First-principles data

an optimally tuned hybrid (PBE-based) run on spinel AgIn5S8 finished: tuned short-range Hartree–Fock exchange fraction = 24.3 %, mean-square spread of the Wannier orbital chosen for optimal tuning = 2.52 Å²
an optimally tuned hybrid (PBE-based) run on ordered In0.25Al0.75P (P-43m) finished: tuned short-range Hartree–Fock exchange fraction = 25.3 %, mean-square spread of the Wannier orbital chosen for optimal tuning = 3.26 Å²
an optimally tuned hybrid (PBE-based) run on In2Ga4O9 (P-3c1) finished: tuned short-range Hartree–Fock exchange fraction = 24.4 %, mean-square spread of the Wannier orbital chosen for optimal tuning = 1.32 Å²
an optimally tuned hybrid (PBE-based) run on Mg4Te3Se (Pmn21) finished: tuned short-range Hartree–Fock exchange fraction = 43.4 %, mean-square spread of the Wannier orbital chosen for optimal tuning = 2.90 Å²
an optimally tuned hybrid (PBE-based) run on CsPO2N2H4 (P43212) finished: tuned short-range Hartree–Fock exchange fraction = 36.6 %, mean-square spread of the Wannier orbital chosen for optimal tuning = 2.13 Å²
an optimally tuned hybrid (PBE-based) run on SnS2 (Fd-3m) finished: tuned short-range Hartree–Fock exchange fraction = 21.2 %, mean-square spread of the Wannier orbital chosen for optimal tuning = 2.48 Å²
an optimally tuned hybrid (PBE-based) run on ordered In0.5GaAl0.5O3 (C2/c) finished: tuned short-range Hartree–Fock exchange fraction = 28.8 %, mean-square spread of the Wannier orbital chosen for optimal tuning = 0.96 Å²
an optimally tuned hybrid (PBE-based) run on MgCdSn2As4 (I-4) finished: tuned short-range Hartree–Fock exchange fraction = 25.3 %, mean-square spread of the Wannier orbital chosen for optimal tuning = 3.56 Å²
an optimally tuned hybrid (PBE-based) run on Ga2Te5 (C2/m) finished: tuned short-range Hartree–Fock exchange fraction = 22.1 %, mean-square spread of the Wannier orbital chosen for optimal tuning = 4.05 Å²
an optimally tuned hybrid (PBE-based) run on HgIn2O4 (Fd-3m) finished: tuned short-range Hartree–Fock exchange fraction = 20.7 %, mean-square spread of the Wannier orbital chosen for optimal tuning = 1.47 Å²
an optimally tuned hybrid (PBE-based) run on stannite Cu2ZnSiTe4 (I-42m) finished: tuned short-range Hartree–Fock exchange fraction = 30.6 %, mean-square spread of the Wannier orbital chosen for optimal tuning = 3.23 Å²
an optimally tuned hybrid (PBE-based) run on In7Te10 (R32) finished: tuned short-range Hartree–Fock exchange fraction = 31.7 %, mean-square spread of the Wannier orbital chosen for optimal tuning = 3.12 Å²
an optimally tuned hybrid (PBE-based) run on InGeTe3 (R-3) finished: tuned short-range Hartree–Fock exchange fraction = 23.3 %, mean-square spread of the Wannier orbital chosen for optimal tuning = 6.44 Å²
an optimally tuned hybrid (PBE-based) run on Mg2Al2Se4S (P3m1) finished: tuned short-range Hartree–Fock exchange fraction = 40.0 %, mean-square spread of the Wannier orbital chosen for optimal tuning = 2.23 Å²
an optimally tuned hybrid (PBE-based) run on K2NaAlAs2 (Ibam) finished: tuned short-range Hartree–Fock exchange fraction = 31.4 %, mean-square spread of the Wannier orbital chosen for optimal tuning = 3.37 Å²
an optimally tuned hybrid (PBE-based) run on BeSiAsP (Cc) finished: tuned short-range Hartree–Fock exchange fraction = 26.6 %, mean-square spread of the Wannier orbital chosen for optimal tuning = 3.03 Å²